Simulation summary

CsIO3 (space group R3m) was studied in BLYP, where its hole effective mass (harmonic mean over directions) equals 1.274 m0.
BeCdSSe (space group R3m) was studied in r2SCAN meta-GGA, where its hole effective mass (harmonic mean over directions) equals 0.424 m0.
BaBiSe2F (space group P4/nmm) (+0.5% uniaxial strain along [110]) was studied in AM05 (remark: doubtful), where its hole effective mass (harmonic mean over directions) equals 1.786 m0.
CdS (space group P63mc) was studied in DFT-LDA, where its hole effective mass (harmonic mean over directions) equals 0.251 m0. Experimentally, CdS (wurtzite, zincblende) has a hole mass of 0.8 m_e (300 K).
K2MgSiTeSe3 (space group Cm) (in the MgTl2SiTeSe3 lattice) was studied in AK13 (remark: doubtful), where its hole effective mass (harmonic mean over directions) equals 1.071 m0.
CdBi2S4 (space group R-3m) (+1.5% uniaxial strain along [1-100]) was studied in rev-vdW-DF2, where its hole effective mass (harmonic mean over directions) equals 0.877 m0, its E_strained − E_unstrained equals 1.129 meV per atom and its σ (uniaxial, tension positive) equals 1.036 GPa.
C6Br2N4S2 (space group P21/c) (at 6 GPa) was studied in r2SCAN+D3(BJ), where its hole effective mass (harmonic mean over directions) equals 2.075 m0.
Pb2Cd4Se3Te3 (space group Cm) was studied in optB88-vdW (remark: doubtful), where its hole effective mass (harmonic mean over directions) equals 0.637 m0.